DFT results

the aqueous cleavage of the Ge-Ge bond of Ge(GeH3)3-GeH3 (a cluster model of germanium) by acid hydrolysis with H3O⁺, 3 further explicit waters, etchant at 1 mol/L, direct path with no adduct; r²SCAN-D4/SMD//B3LYP-D4 (remark: this method missed its lab check); relative Gibbs energy of the pre-reactive complex (25 °C, separated reactants as zero): 32.8 kJ mol⁻¹; Gibbs energy at 25 °C of the activated complex (forming Ge···O, breaking Ge···Ge, transfer of 2 H) minus that of the isolated reactants: 183.9 kJ mol⁻¹; relative Gibbs energy of the post-reaction complex (25 °C, separated reactants as zero): 62.1 kJ mol⁻¹
polar o-Hf0.75Zr0.25O2 with 6.25% of the cations replaced by Ti, zero stress, single Hf23Zr7Ti2O64 SQS, single domain, axis 1 ∥ long axis, axis 3 ∥ P (fluorite reference); r2SCAN (remark: not checked against measurements); 33 component of the piezoelectric stress tensor e: -1.71 C m⁻²; 31 component of the piezoelectric stress tensor e: -2.91 C m⁻²; 32 component of the piezoelectric stress tensor e: -2.04 C m⁻²; 15 component of the piezoelectric stress tensor e: -0.53 C m⁻²; 24 component of the piezoelectric stress tensor e: 0.60 C m⁻²
(1-102) face of alpha-phase Al2O3, hydroxylated to 4.1 terminally bound and 4.1 bridge-bonded OH per nm², surface Al atom (bonded to 6 O; 1.7 Å below the adsorbate-free surface's top heavy atom) beside reacted HBr (split into Br (on Al) and H (on O)), adsorbed at an areal density of 0.82/nm²; r²SCAN on r²SCAN+rVV10 geometries (remark: other products may be lower); Al Bader charge (ground state): 2.51 e; Bader charge of Al with the core hole (hole charge included): 2.97 e
amorphous 3:1:1 indium-gallium-zinc oxide, Ga atom (bonded to 5 O; 3.29 Å from the defect) at interstitial H (charge -1; as H on metal; nearest metals In at 1.9 Å, In at 1.9 Å, Ga at 3.2 Å, Ga at 3.3 Å and Ga at 3.3 Å); HSE06 on r²SCAN geometries (remark: such values missed their lab check; a learned potential made the glass; usually not the lowest form at this charge); gallium-71 quadrupolar coupling C_Q: -20.7 MHz
Al(C2H5)3(ads) → Al(C2H5)2(ads) + C2H5(ads) on the Al-terminated (110) surface of Al3Ta at a C2H5 precoverage of 5.0 nm⁻², lateral cell area: 1.4 nm²; optB88-vdW//rev-vdW-DF2 (remark: the same calculation in rev-vdW-DF2 missed its lab check on clean surfaces' barriers; it may split as it lands; the layer rearranges into a higher form than its reference, and a lower one may exist; no saddle, and the path may rise further); E_max(proposed path) − E(adsorbed reactant): 2.13 eV
loss of H⁺ from [Hf(C2H5NO2)(OH)2(H2O)3]²⁺ to form [Hf(C2H4NO2)(OH)2(H2O)3]⁺ in aqueous solution, ligand, in any protonation state: glycinate; PBE0-D3(BJ)/SMD//B3LYP-D4 with no outer waters and a literature proton hydration energy (remark: the same calculation in ωB97M-V/SMD missed its lab check; the method's mean absolute error on like measurements is 4.1 log units); negative base-10 logarithm of the acid dissociation constant at 25 °C: 1.2
the reaction SiHBr* → SiBr* + H* on Si-terminated ZrSi2(021) (axes c < a < b); harmonic transition-state theory on RPBE//rev-vdW-DF2; decadic logarithm of the forward rate coefficient in s⁻¹ at 200 °C: 10.5; decadic logarithm of the forward rate coefficient in s⁻¹ at 300 °C: 10.9; decadic logarithm of the forward rate coefficient in s⁻¹ at 400 °C: 11.2; log10 of the reverse rate coefficient in s⁻¹ per surface site at 300 °C, for unit coverages of the reacting species: 5.2
amorphous In-Ga-Zn oxide (In:Ga:Zn = 1:1:4), O atom (bonded to 1 In and 2 Zn; 3.34 Å from the defect) at an O vacancy holding one H (charge -1; as H on metal; the missing O was bonded to 1 In and 2 Zn; nearest metals Zn at 1.6 Å, Zn at 1.8 Å, In at 1.8 Å, Zn at 2.8 Å and In at 2.9 Å); HSE06 on r²SCAN geometries (remark: such values missed their lab check; a learned potential made the glass; metals trap two of the electrons, and in HSE06 such forms are almost never as stable as charge +1; the sign means little, as η is near 1); C_Q (e²qQ/h) of ¹⁷O: 3.50 MHz
4H-SiC [P63mc], complex of substitutional arsenic on the silicon site and substitutional beryllium on the silicon site, 4H polytype, charge 0, spin 1/2, on the hexagonal site of Si and the quasi-cubic site of Si, about C1 symmetry, nucleus: Si with 4 C at 1.86 to 1.90 Å, 1.86 Å from the atom with the most spin, the 2nd highest in isotropic coupling's size of 3 such; r²SCAN on HSE06 geometries (remark: the isotropic part lacks core polarization); isotropic hyperfine interaction with the ²⁹Si nucleus: 25.0 MHz; anisotropic part b of the silicon-29 hyperfine interaction (where A∥ = a + 2b): 0.74 MHz
gas-phase dissociative electron attachment e⁻ + Pt(MeCp)HMe2 → PtHMe2 + MeCp⁻; PBE0-D3(BJ)//ωB97X-D3(BJ) (remark: not checked against measurements); thermochemical reaction threshold ΔE(0 K): 1.73 eV
vanadium nitride (VN) [P-6m2], substitutional iridium on the nitrogen site, chemical-potential range limited by precipitation of the pure elements or by vacancies forming spontaneously, without other compounds as competing phases; r2SCAN (remark: not checked against measurements; may not be converged with the cell's size); solution energy of Ir under V-rich conditions, relative to bulk Ir: 7.36 eV; solution energy of Ir under N-rich conditions, relative to bulk Ir: 10.07 eV
the reaction SiH3Cl* → SiH3* + Cl* on Si-terminated NiSi2(111) precovered with 15.6 Si per nm², 1.15 nm² cell; optB88-vdW//rev-vdW-DF2 (remark: the same calculation in rev-vdW-DF2 missed its lab check on clean surfaces' barriers); activation energy (E_a) relative to the adsorbed reactant state: 0.75 eV; E_TS relative to the gas-phase reactant: 0.43 eV; transition-state energy relative to that on the clean surface, both referenced to the gas phase: 0.18 eV